| Compound | System | Theory | Remark | Result |
|---|---|---|---|---|
| surface-hydroxylated m-ZrO2(-111) (4.5 OH_br/nm²) | C atom (in C6H17HfN2O; bonded to 2 H, N and C; one of 2 alike) of the adsorbed product of the step O-Hf(NEtMe)3* + H2O → O-Hf(NEtMe)2(OH)* + HNEtMe (earlier: Hf(NEtMe)4 binds at O-H and loses NEtMe as HNEtMe), θ = 0.75 nm⁻² | r2SCAN+rVV10 | the product may have lower forms | min. C-H bond distance 1.09 Å; C-H bond length (max) 1.10 Å; bonded C–N distance 1.46 Å; bond distance R(C–C) 1.53 Å; height h above the top non-H atom of the adsorbate-free slab 3.8 Å |
| surface of dried amorphous SiO2, with exposed Si atoms under strain and 1.4 free OH per square nanometre | C atom (in C2H8NSi; bonded to 3 H and N; one of 2 alike) of reacted SiH3(NMe2) (split into C2H8NSi (on O) and H (on Si)), θ = 0.69 nm⁻² | r2SCAN+rVV10 | one small patch, and a learned potential made the glass; the surface is metastable, as it has a lower form; other products may be lower | min. C-H bond distance 1.09 Å; C-H bond length (max) 1.10 Å; bonded C–N distance 1.45 Å; height h above the top non-H atom of the adsorbate-free slab 1.1 Å |